First-principles data

rev-vdW-DF2 on r²SCAN+rVV10 geometries predicts that one Ne atom in borophosphosilicate glass (Si₂₈B₆P₄O₇₅, B:P:Si = 3:2:14) (remark: not checked against measurements; the glass is a bond-switching model; in some cells the top is approximate, as no saddle converged) has a barrier to permeation (highest point of the easiest path through the glass, relative to the free gas, median over 5 cells) of 0.38 eV and a barrier to diffusion (highest point of the easiest path through the glass, relative to the lowest site, median over 5 cells) of 0.49 eV.

r²SCAN gives the nearest metal to an H on metal at interstitial H (charge -1) in low-density amorphous structure of InGaZnO₄ at 5.24 grams per cubic centimetre (remark: such values missed their lab check; a learned potential made the glass; most sites probably have a lower form) a size of the quadrupole coupling C_Q of ⁷¹Ga (mean over 10 sites where that is Ga) of 25.6 MHz, a size of the quadrupole coupling C_Q of ⁷¹Ga (lowest of 10 sites where that is Ga) of 7.3 MHz, a size of the quadrupole coupling C_Q of ⁷¹Ga (highest of 10 sites where that is Ga) of 46.4 MHz, a scatter (1σ) of the size of the quadrupole coupling C_Q of ⁷¹Ga (over 10 sites where that is Ga) of 12.2 MHz, a size of the quadrupole coupling C_Q of ⁷¹Ga (mean over the 5 sites where it's bonded to 3 O and 1 H) of 27.2 MHz and a size of the quadrupole coupling C_Q of ⁷¹Ga (mean over the 5 sites where it's bonded to 4 O and 1 H) of 24.1 MHz.

rev-vdW-DF2 gives Hf on W's site beside a vacancy of Se in free-standing monolayer 2H-WSe2 (remark: not checked against measurements) a formation energy when neutral (from hcp Hf, bcc W and solid Se) of 1.79 eV.

HSE06 (partly with r²SCAN force constants) + T-matrix and Boltzmann transport predicts that Mo on Ga's site in zinc-blende GaP [F-43m] (charge +1, 2 unpaired electrons, no free-carrier scattering, 1e20 defects/cm³) (remark: the same calculation in r2SCAN missed its lab check on dopants that give free carriers; leaves out scattering by the defect's spin or reorientation; from a small supercell, whose images affect the defect strongly) has a lattice thermal conductivity at 300 K (with only the defect's mass change) of 88.1 W/(m K).

r²SCAN gives an O atom (bonded to 3 Ga; 2.96 Å from the defect) (the lower in shift of 2 such) at an O vacancy (charge 0; the missing O was bonded to 3 Ga; nearest metals Ga at 1.2 Å, Ga at 1.9 Å, Ga at 2.5 Å, Ga at 3.3 Å and Ga at 3.4 Å) in amorphous Ga2O3 (remark: not checked against measurements; a learned potential made the glass; includes a lasting rearrangement of the glass; with the core hole its sign may differ) an initial-state O 1s binding-energy shift (relative to its element's mean in the defect-free film) of 0.20 eV and an initial-state O 1s binding-energy shift (relative to the same atom without the defect) of 0.18 eV.

RPBE//rev-vdW-DF2 predicts that Ti(HCl)(NH)Cl₂* formation from Ti(NH₂)Cl₃* on N/Ti-terminated TiN(100) (remark: this method puts whole depositions too far uphill) has a reaction energy (each species adsorbed separately) of 2.34 eV.

GGA-PBEsol gives F at the Rh(111)/β-Si₃N₄(0001) coincidence interface (one solute atom per 1.56 nm², matched at 25:3 surface cells, rotated by 30°, Si3N4 strained by 2% and 2%) (remark: not checked against measurements; an idealized interface, with no sites tried inside the Si3N4) a segregation energy from a substitutional site in bulk Rh (negative if bound) (most stable site) of -3.15 eV.

RPBE predicts that the CsCl-type RuAl(110) / C54 TiSi2(001) junction (listed from the bottom up, matched at 8:5 surface cells, strained by up to 1.1%, each crystal's close-packed rows turned from the last one's by 24°, with a the shortest axis and c the longest) (remark: the same calculation in r2SCAN missed its lab check; an idealized interface) has a work of adhesion (between the lower RuAl and the upper TiSi2) of 3.44 J/m².

DD-PBE0 on HSE06 geometries gives Alᵢ in Si (charge +2, spin 1/2, about Td symmetry, nucleus: Al with 10 Si at 2.48 to 2.77 Å, part of the defect and with the most spin) (remark: the isotropic part lacks core polarization) an isotropic ²⁷Al hyperfine coupling a of 1263 MHz and an axial ²⁷Al hyperfine coupling b (A∥ = a + 2b) of 0.00 MHz.

HSE06 on r²SCAN geometries gives an added Li atom in a-Ta₃N₅ (Fermi level at mid-gap) (remark: not checked against measurements; a learned potential made the glass) a most stable charge state of 1 e.

GGA-PBEsol predicts that ZB ZnO containing 25% beryllium (cation basis) (stress-free, one quasi-random Zn36Be12O48 cell) (remark: not checked against measurements) has an energy relative to the wurtzite phase of 9.5 meV per formula unit.

r²SCAN+rVV10 predicts that a free-standing (001) slab of polar orthorhombic (Pca21) HfO₂ with 6 cation layers (polar axis c, with 1 H2O taken up on each face and 1 × (H⁺ taken off on the positive face and H⁺ added on the negative face) per 26 Å² cell) (remark: not checked against measurements) has an effective coordination number in cation layer 1 (counted from the polarization's positive face) of 5.5, an effective coordination number in cation layer 2 (counted from the polarization's positive face) of 6.8, an effective coordination number in cation layer 3 (counted from the polarization's positive face) of 6.8, an effective coordination number in cation layer 4 (counted from the polarization's positive face) of 6.8, an effective coordination number in cation layer 5 (counted from the polarization's positive face) of 6.7 and an effective coordination number in cation layer 6 (counted from the polarization's positive face) of 6.3.

PBE0-D3(BJ)//ωB97X-D3(BJ) gives the gas-phase dissociation Mo(NtBu)Br2 → MoBr2 + NtBu (remark: not checked against measurements) a bond dissociation energy at 0 K of 4.79 eV.

one-shot HSE06 on r²SCAN+rVV10 orbitals and geometries predicts that a free-standing ZrO₂ slab (parent phase: tetragonal P42/nmc, orientation: (100), cation layers: 8) (indexed on a 3.6 × 3.6 × 5.2 Å cell, with 1 × (O added as a peroxide) on each face per 37 Å² cell) (remark: not checked against measurements) has an energy of the crystal that it was cut from relative to the bulk monoclinic (P21/c) phase of 96.6 meV per cation.

RPBE//rev-vdW-DF2 predicts that the elementary step CCCC_ad → 2 C2_ad on Si-terminated CoSi₂(111) (remark: not checked against measurements; the surface itself rearranges) has a reaction energy (each species adsorbed separately) of 0.21 eV.

r²SCAN predicts that Ag_C in diamond (C) (neutral, 3 unpaired electrons) has an on-site force constant of Ag (in any direction) of 36.3 eV/Å².